When BeCu<sub>2</sub>SiSe<sub>4</sub> (Amm2) is calculated with LDA (remark: doubtful: it includes the strain energy of another functional's geometry), the total energy with respect to the I-42m-ordered phase is 37.30 meV atom⁻¹.
When Be<sub>2</sub>CuScTe<sub>4</sub> (C2) is calculated with HSE06, the total energy with respect to the I-42m-ordered phase is -13.99 meV atom⁻¹.
We ran HSE06 on BeCu<sub>2</sub>ZrS<sub>4</sub> (C2) and found that its total energy with respect to the I-42m-ordered phase is -6.860 meV atom⁻¹.
We ran HSE06 on Cu<sub>3</sub>SbTe<sub>4</sub> (Pmm2) (ordered Amm2 structure) (remark: doubtful: it includes the strain energy of another functional's geometry) and found that its total energy with respect to the I-42m-ordered phase is 76.89 meV atom⁻¹.
We ran PBEsol on AgHg<sub>2</sub>InSe<sub>4</sub> (Ama2) and found that its total energy with respect to the I-42m-ordered phase is 4.982 meV atom⁻¹.
We ran LAK on Cu2ZnSiTe4 (Ama2) (remark: doubtful: it includes the strain energy of another functional's geometry) and found that its total energy with respect to the I-42m-ordered phase is 3.319 meV atom⁻¹.
We ran OFR2 on HfTi2Pt4Sb4 (C2) (remark: doubtful: it includes the strain energy of another functional's geometry) and found that its total energy with respect to the I-42m-ordered phase is -3.551 meV atom⁻¹.
We ran PET-OMat-S (machine-learned potential) on Ag<sub>2</sub>Li<sub>2</sub>TiS<sub>4</sub> (C2) and found that its total energy with respect to the I-42m-ordered phase is -20.18 meV atom⁻¹.
When NaCuIn2Se4 (Ama2) is calculated with SCAN (remark: doubtful: it includes the strain energy of another functional's geometry), the total energy with respect to the I-42m-ordered phase is 49.69 meV atom⁻¹.
We ran HSE06 on MgLi<sub>2</sub>SiS<sub>4</sub> (Ama2) (remark: doubtful: it includes the strain energy of another functional's geometry) and found that its total energy with respect to the I-42m-ordered phase is 202.6 meV atom⁻¹.
We ran PBEsol on AgCd<sub>2</sub>AlS<sub>4</sub> (Aem2) and found that its total energy with respect to the I-42m-ordered phase is 33.94 meV atom⁻¹.
We ran r2SCAN on LiCuAg<sub>2</sub>Cl<sub>4</sub> (Pmm2) and found that its total energy with respect to the I-42m-ordered phase is -0.018 meV atom⁻¹.
We ran CHGNet 0.3.0 (machine-learned potential) on MgCu<sub>2</sub>TiTe<sub>4</sub> (Pmm2) and found that its total energy with respect to the I-42m-ordered phase is 21.96 meV atom⁻¹.
When YLu<sub>3</sub>Cu<sub>4</sub>C<sub>4</sub> (Pmm2) is calculated with PBEsol, the total energy with respect to the I-42m-ordered phase is -0.623 meV atom⁻¹.
When AgZn<sub>2</sub>GaS<sub>4</sub> (C2) is calculated with MACE-MPA-0 (machine-learned potential), the total energy with respect to the I-42m-ordered phase is 11.88 meV atom⁻¹.
When Cd<sub>2</sub>SnGeAs<sub>4</sub> (Aem2) is calculated with PBEsol, the total energy with respect to the I-42m-ordered phase is -2.943 meV atom⁻¹.
When Cu<sub>2</sub>HgGeTe<sub>4</sub> (C2) is calculated with PBEsol, the total energy with respect to the I-42m-ordered phase is 13.74 meV atom⁻¹.
When AuCu<sub>2</sub>GaTe<sub>4</sub> (Amm2) is calculated with HSE06 (remark: doubtful: it includes the strain energy of another functional's geometry), the total energy with respect to the I-42m-ordered phase is -15.94 meV atom⁻¹.
We ran r2SCAN on MgCdHg<sub>2</sub>Se<sub>4</sub> (Pmm2) and found that its total energy with respect to the I-42m-ordered phase is -0.254 meV atom⁻¹.
We ran PBE0 on Mg<sub>2</sub>AuInS<sub>4</sub> (Amm2) (remark: doubtful: it includes the strain energy of another functional's geometry) and found that its total energy with respect to the I-42m-ordered phase is 58.64 meV atom⁻¹.
When LiZn<sub>2</sub>ScO<sub>4</sub> (I-4) is calculated with AM05 (remark: doubtful: it includes the strain energy of another functional's geometry), the total energy with respect to the I-42m-ordered phase is -1.426 meV atom⁻¹.
When Hg<sub>2</sub>SeTe (P-4m2) is calculated with SevenNet-l3i5+D3(BJ) (machine-learned potential), the total energy with respect to the I-42m-ordered phase is 5.491 meV atom⁻¹.
We ran PBEsol0 on Cu2MgCl4 (C2) (remark: doubtful: it includes the strain energy of another functional's geometry) and found that its total energy with respect to the I-42m-ordered phase is -0.255 meV atom⁻¹.
When Cu<sub>2</sub>CaGeTe<sub>4</sub> (Aem2) is calculated with GAM (remark: doubtful: it includes the strain energy of another functional's geometry), the total energy with respect to the I-42m-ordered phase is 57.46 meV atom⁻¹.
When ZnIn2SnP4 (Amm2) is calculated with HSE06, the total energy with respect to the I-42m-ordered phase is 29.20 meV atom⁻¹.
When Cd<sub>2</sub>GeSe<sub>4</sub> (Ama2) is calculated with r2SCAN, the total energy with respect to the I-42m-ordered phase is 106.4 meV atom⁻¹.
We ran revTPSS on Cd<sub>4</sub>AsSe<sub>2</sub>I (Ama2) (remark: doubtful: it includes the strain energy of another functional's geometry) and found that its total energy with respect to the I-42m-ordered phase is 5.428 meV atom⁻¹.
We ran r²SCAN+D4 on AgCuAl<sub>2</sub>Se<sub>4</sub> (Amm2) and found that its total energy with respect to the I-42m-ordered phase is 10.62 meV atom⁻¹.
When Hg<sub>3</sub>ZnTe<sub>4</sub> (Pc) is calculated with SCAN+rVV10 (remark: doubtful: it includes the strain energy of another functional's geometry), the total energy with respect to the I-42m-ordered phase is 2.960 meV atom⁻¹.
We ran HSE06 on MgHg<sub>3</sub>Se<sub>4</sub> (Amm2) (remark: doubtful: it includes the strain energy of another functional's geometry) and found that its total energy with respect to the I-42m-ordered phase is 1.240 meV atom⁻¹.
When MgIn2SnAs4 (C2) is calculated with CAM-B3LYP (remark: doubtful: it includes the strain energy of another functional's geometry), the total energy with respect to the I-42m-ordered phase is 5.961 meV atom⁻¹.
We ran PBEsol on Zn<sub>2</sub>CuGaSe<sub>4</sub> (Amm2) and found that its total energy with respect to the I-42m-ordered phase is 39.52 meV atom⁻¹.